Computed values

ScBSe3 in R-3c; PET-MAD-S 1.6 (machine-learned potential); C44: 31.78 GPa; isotropic Poisson ratio (VRH): 0.279; vL (polycrystal): 4.945 km/s; speed of sound (shear waves, polycrystal): 2.737 km/s; Debye temperature from elastic constants: 321.6 K
Cd2 Hg1 Te4 Zn1 in R3m; Stillinger-Weber (force field); C44: 15.73 GPa; isotropic Poisson ratio (VRH): 0.321; vL (polycrystal): 3.311 km/s; speed of sound (shear waves, polycrystal): 1.699 km/s; Debye temperature from elastic constants: 177.8 K